First-principles data

CdMnSi [P4/nmm] by DFT (r2SCAN) -> lattice constant a 3.889 Å, lattice constant c 6.375 Å, density 6.733 g/cm³, mean distance to the nearest neighbour 2.531 Å
Ti4W5 [I4/mmm] by DFT (r2SCAN) -> lattice constant a 9.582 Å, lattice constant c 3.162 Å, density 12.71 g/cm³, mean distance to the nearest neighbour 2.714 Å, shortest distance from W to its first shell of neighbours 2.705 Å, longest distance from W to its first shell of neighbours 3.162 Å
Sn4Ge10SiC [P1], -0.75% biaxial strain in the (001) plane by DFT (r2SCAN) -> lattice constant a 6.940 Å, lattice constant b 8.088 Å, lattice constant c 8.173 Å, density 5.473 g/cm³, mean distance to the nearest neighbour 2.349 Å, shortest distance from C to its first shell of neighbours 2.040 Å
ordered Si2.5Sn1.5C [Cm], at 5 GPa by DFT (r2SCAN) -> lattice constant a 13.38 Å, lattice constant b 3.251 Å, lattice constant c 9.833 Å, density 4.850 g/cm³, mean distance to the nearest neighbour 2.125 Å, shortest distance from Si to its first shell of neighbours 1.810 Å
TiAl3Cu12 [Fmm2] by DFT (r2SCAN) -> lattice constant a 8.432 Å, lattice constant b 10.22 Å, lattice constant c 9.054 Å, density 7.589 g/cm³, mean distance to the nearest neighbour 2.528 Å, shortest distance from Cu to its first shell of neighbours 2.506 Å
Fe3PtPdNi7 [Pmm2] by DFT (r2SCAN) -> lattice constant a 3.604 Å, lattice constant b 3.615 Å, lattice constant c 10.81 Å, density 10.37 g/cm³, mean distance to the nearest neighbour 2.516 Å
Ti5Mo3 [P4/mmm], -1.5% uniaxial strain along [001] by DFT (r2SCAN) -> lattice constant a 3.239 Å, lattice constant c 12.35 Å, density 6.756 g/cm³, mean distance to the nearest neighbour 2.684 Å, shortest distance from Ti to its first shell of neighbours 2.646 Å, longest distance from Ti to its first shell of neighbours 3.255 Å
Ba2CuO2F2 [I4/mmm], at 2 GPa by DFT (r2SCAN) -> lattice constant a 3.890 Å, lattice constant c 14.47 Å, density 6.193 g/cm³, mean distance to the nearest neighbour 2.367 Å, shortest distance from Cu to its first shell of neighbours 1.945 Å, longest distance from Cu to its first shell of neighbours 1.945 Å
Hf5Fe [C2/m], +1% uniaxial strain along [001] by DFT (r2SCAN) -> lattice constant a 10.67 Å, lattice constant b 3.212 Å, lattice constant c 7.461 Å, density 13.15 g/cm³, mean distance to the nearest neighbour 2.760 Å, shortest distance from Fe to its first shell of neighbours 2.551 Å
CaNiN [P4/mmm], -0.8% uniaxial strain along [001] by DFT (r2SCAN) -> lattice constant a 3.571 Å, lattice constant c 3.484 Å, density 4.215 g/cm³, mean distance to the nearest neighbour 2.003 Å, shortest distance from Ca to its first shell of neighbours 2.525 Å, longest distance from Ca to its first shell of neighbours 2.525 Å
CsSrH3 [Pm-3m] by DFT (PBEsol) -> lattice constant a 4.802 Å, density 3.352 g/cm³, mean distance to the nearest neighbour 2.600 Å, shortest distance from Cs to its first shell of neighbours 3.396 Å, longest distance from Cs to its first shell of neighbours 3.396 Å
Nd2CuO4 [I4/mmm], at 3 GPa by DFT (PBEsol) -> lattice constant a 3.876 Å, lattice constant c 11.64 Å, density 7.901 g/cm³, mean distance to the nearest neighbour 2.138 Å, shortest distance from O to its first shell of neighbours 1.938 Å, longest distance from O to its first shell of neighbours 2.287 Å; vs expt.: Nd2CuO4 (tetragonal, I4/mmm) at ambient pressure: a = 3.942, c = 12.12 Å, density = 7.3 g/cm³